## metallic rhodium (Rh) (Fm-3m), foreign Co atom on the (111) crystal face, unreconstructed stepped (332) surface, 12.3 Å wide terraces, close-packed B steps with triangular microfacets, one first-layer Rh at the terrace center replaced by Co every 8.0 Å parallel to the step
DFT (PBEsol) results
magnetic moment on the Co atom: 1.7 Bohr magnetons

## RhAl (Pm-3m), Co on Rh's site
optB86b-vdW on r2SCAN geometries results
magnetic moment on the Co atom: 0 Bohr magnetons